Computed values

Within r2SCAN+rVV10, Na2MnGe2Se6 (I4/mcm) is found to have a root-mean-square displacement of Na along one axis at 298 K of 0.249 Å, a root-mean-square displacement of Mn along one axis at 298 K of 0.150 Å, a root-mean-square displacement of Ge along one axis at 298 K of 0.125 Å and a root-mean-square displacement of Se along one axis at 298 K of 0.141 Å. Within DFT-r2SCAN, Cu2Al6O5(BO3)4 (Cm) (at 600 K) is found to have an a-axis lattice thermal conductivity of a single 100 nm grain of 1.4 W/mK, a lattice contribution to the thermal conductivity along b within one grain of size 100 nm of 2.2 W/mK and a lattice thermal conductivity along the c axis within a single 100 nm grain of 1.4 W/mK. Ca2Mg2GeSi (P4mm) was studied in r2SCAN+SOC (remark: The undoped crystal's own electrons and holes change the coefficient by 10 μV/K or more up to 10¹⁸ per cm³ at 300 K, up to 10¹⁹ at 600 K and up to 10²⁰ at 900 K, and the second set's often at heavier doping and lower temperature too. Those values hang on the gap, and on giving electrons and holes the same relaxation time. r2SCAN usually makes a gap too narrow. HSE06 gives these bands a gap of 0.45 eV), where its electrical conductivity per relaxation time σ/τ of the undoped material at 300 K equals 0.021 ×10¹⁸ per Ω m s, its electrical conductivity per relaxation time σ/τ of the undoped material at 600 K equals 0.89 ×10¹⁸ per Ω m s and its electrical conductivity per relaxation time σ/τ of the undoped material at 900 K equals 3.9 ×10¹⁸ per Ω m s. Within DFT-r2SCAN, K2La2Ti3O10 (I4/mmm) (remark: has imaginary modes) is found to have a largest imaginary phonon frequency of -186 1/cm, a maximum phonon wavenumber of 884 1/cm and an ωLO,max at Γ of 884 1/cm.